## Ti3V3MoFe (R-3)
HSE06 results
density of states within about 0.4 eV of the Fermi level: 0.729 states/eV per atom

## Y2CuPtGa4Al8 (I4/mmm)
r2SCAN results
remark: doubtful
density of states within about 0.4 eV of the Fermi level: 0.186 states/eV per atom

## trigonal Li8Mn3Hf (No. 156)
PBEsol results
remark: not the ground state
density of states within about 0.4 eV of the Fermi level: 0.955 states/eV per atom
spin polarisation near the Fermi level: -50.89 %
largest spin moment on one atom: 3.811 μB

## tetragonal Pd7GeSi6 (No. 123)
r2SCAN results
density of states within about 0.4 eV of the Fermi level: 0.336 states/eV per atom

## monoclinic PtTiZr2Se8 (No. 10), P = 4 GPa
r²SCAN+D3(BJ) results
density of states within about 0.4 eV of the Fermi level: 0.187 states/eV per atom

## TiFe2In (P4/mmm), spins parallel
AM05 results
density of states within about 0.4 eV of the Fermi level: 1.081 states/eV per atom
spin polarisation near the Fermi level: -44.11 %
largest spin moment on one atom: 0.526 μB

## triclinic In2Nb3Hf (No. 1), -1% biaxial strain parallel to (001)
PBEsol results
density of states within about 0.4 eV of the Fermi level: 0.763 states/eV per atom
energy relative to the unstrained cell: 2.583 meV/atom
mean in-plane stress, positive in tension: -2.284 GPa

## cubic GaIn3Ir8Fe4 (No. 221)
r2SCAN results
density of states within about 0.4 eV of the Fermi level: 0.594 states/eV per atom
spin polarisation near the Fermi level: -49.99 %
largest spin moment on one atom: 3.442 μB

## monoclinic ordered Ge2.5Si2.5C (No. 8), uniaxial [010] strain of +0.8%
r2SCAN results
density of states within about 0.4 eV of the Fermi level: 0.104 states/eV per atom
energy relative to the unstrained cell: 0.456 meV/atom
uniaxial stress, positive in tension: 1.223 GPa

## orthorhombic MoZrSi (No. 62)
HSE06 results
density of states within about 0.4 eV of the Fermi level: 0.349 states/eV per atom

## trigonal Nb3TaS5Te3 (No. 156)
HSE06+D3(BJ) results
density of states within about 0.4 eV of the Fermi level: 0.559 states/eV per atom

## monoclinic Al3Sc6Cd2Mg (No. 12)
r²SCAN+SOC results
density of states within about 0.4 eV of the Fermi level: 0.647 states/eV per atom

## orthorhombic TiSb4 (No. 72)
rVV10 results
density of states within about 0.4 eV of the Fermi level: 0.629 states/eV per atom
highest zone-centre vibration of the computed cell: 269.6 cm⁻¹

## monoclinic Au6Si2O7 (No. 12)
r²SCAN+rVV10 results
density of states within about 0.4 eV of the Fermi level: 0.111 states/eV per atom

## orthorhombic MnCdOS (No. 59), +−+− spin arrangement
PBEsol results
density of states within about 0.4 eV of the Fermi level: 0.279 states/eV per atom
largest spin moment on one atom: 3.925 μB

## ZrSeTe (P21/m)
vdW-DF2 results
density of states within about 0.4 eV of the Fermi level: 0.213 states/eV per atom

## orthorhombic Pt6CoFe5 (No. 71)
PBEsol results
density of states within about 0.4 eV of the Fermi level: 0.807 states/eV per atom
spin polarisation near the Fermi level: -35.39 %
largest spin moment on one atom: 2.968 μB

## orthorhombic BiSc8SbTe6 (No. 42), uniaxial [010] strain of +2%
PBEsol results
density of states within about 0.4 eV of the Fermi level: 0.695 states/eV per atom
energy relative to the unstrained cell: 1.806 meV/atom
uniaxial stress, positive in tension: 1.068 GPa

## Ti5Cu6Al (Immm), +1.6% biaxial strain in the (010) plane, other dimensions held
PBEsol results
density of states within about 0.4 eV of the Fermi level: 0.942 states/eV per atom
spin polarisation near the Fermi level: 8.73 %
largest spin moment on one atom: 0.772 μB
energy relative to the unstrained cell: 6.185 meV/atom
mean in-plane stress, positive in tension: 4.384 GPa

## tetragonal Cu3Cr (No. 139), same cell size and shape as CrAu3
PBEsol results
density of states within about 0.4 eV of the Fermi level: 0.420 states/eV per atom
largest spin moment on one atom: 3.595 μB
magnetocrystalline anisotropy (positive for an easy axis): -0.015 meV/atom
magnetocrystalline anisotropy per volume (positive for an easy axis): -0.143 MJ/m³
orbital moment of the most magnetic element: -0.020 μB

## rhombohedral PtRe3S4Te4 (No. 160)
BEEF-vdW results
density of states within about 0.4 eV of the Fermi level: 0.422 states/eV per atom

## trigonal Ni9Pt2Co (No. 164), (0001) biaxial strain, ε_∥ = +1%, ε_⊥ = 0
HSE06 results
density of states within about 0.4 eV of the Fermi level: 0.291 states/eV per atom
spin polarisation near the Fermi level: -39.93 %
largest spin moment on one atom: 2.107 μB

## orthorhombic AlWO4 (No. 71), P = 5 GPa
r2SCAN results
remark: doubtful: the cells may differ in a second way, such as a distortion that only some of them made, so their differences needn't come from the stated change
density of states within about 0.4 eV of the Fermi level: 0.200 states/eV per atom

## Ta8GaP3 (P422)
PBEsol results
density of states within about 0.4 eV of the Fermi level: 0.564 states/eV per atom

## trigonal HfSc2Ca3O9 (No. 164), same cell size and shape as Ba3Sc2HfO9
rMS-RPBEl results
density of states within about 0.4 eV of the Fermi level: 0.720 states/eV per atom

## tetragonal Ni12CoSn3 (No. 123)
PBEsol results
density of states within about 0.4 eV of the Fermi level: 0.953 states/eV per atom
spin polarisation near the Fermi level: -36.29 %
largest spin moment on one atom: 1.888 μB

## tetragonal Au5Ag3Hf4 (No. 107)
r2SCAN results
density of states within about 0.4 eV of the Fermi level: 0.362 states/eV per atom

## orthorhombic Sn6Mn (No. 63), P = 3 GPa
r2SCAN results
density of states within about 0.4 eV of the Fermi level: 0.516 states/eV per atom
spin polarisation near the Fermi level: -6.34 %
largest spin moment on one atom: 3.776 μB

## trigonal Cu7Ni5 (No. 156), +2.4% biaxial strain parallel to (0001)
r2SCAN results
density of states within about 0.4 eV of the Fermi level: 0.742 states/eV per atom
largest spin moment on one atom: 0.696 μB

## tetragonal W2TiTa (No. 123)
TPSS results
density of states within about 0.4 eV of the Fermi level: 1.180 states/eV per atom

## Ti2V2SSe7 (P3m1)
r²SCAN+D3(BJ) results
density of states within about 0.4 eV of the Fermi level: 0.307 states/eV per atom
spin polarisation near the Fermi level: 13.34 %
largest spin moment on one atom: 1.157 μB

## monoclinic Au2AgPd4 (No. 5), C2 atomic arrangement
LDA results
density of states within about 0.4 eV of the Fermi level: 1.096 states/eV per atom